DFT results

DFT-PBEsol gives a two-dimensional crystal of Sb2SeTe2 (biaxial strain ε∥ = +0.5%) a VBM depth below vacuum of 5.00 eV.
DFT-PBEsol predicts that L11 PtCu (under an applied pressure of 12 GPa) has an electronic DOS in a window of about ±0.2 eV centered on the Fermi energy of 0.396 states/eV per atom, a ⟨vF⟩ of 7.796 10⁵ m/s and an enthalpy relative to the CsCl-type phase of -57.74 meV/atom.
revPBE predicts that RuCoNiSi6 (ruthenium cobalt nickel silicide) (P3m1) has an electronic DOS in a window of about ±0.2 eV centered on the Fermi energy of 0.369 states/eV per atom.
PBEsol+D3(BJ) predicts that a two-dimensional crystal of Bi2S3 (bismuth(III) sulfide) (biaxial strain ε∥ = +2%) has an orientationally averaged effective hole mass (harmonic average) of 1.321 mₑ, a strain-induced change in total energy of 5.005 meV/atom and a mean in-plane stress (σxx + σyy)/2 (negative in compression) of 1.099 N/m.